DFT results

Calculations on gaseous FeF2 (name: iron difluoride) with binary-encounter-Bethe (BEB) theory on Hartree-Fock orbitals with an ωB97M-V threshold (remark: not checked against measurements; Hartree-Fock's electronic state may differ from DFT's) yield a total electron-impact ionization cross section at 100 eV of 4.87 Å², a total electron-impact ionization cross section at 200 eV of 4.67 Å², a total electron-impact ionization cross section at 500 eV of 3.25 Å² and a total electron-impact ionization cross section at 1000 eV of 2.13 Å².